According to DFT (r2SCAN), the B_Si substitutional defect at the (114) symmetric [1-10]-tilt grain boundary in C11b WSi<sub>2</sub> (solute replacing Si at 2.6 Å from the GB plane, coverage of 1 atom per 0.82 nm²) (remark: not checked against measurements) has an impurity segregation energy with respect to a substitutional lattice site in bulk WSi<sub>2</sub> (negative if bound) of -0.27 eV.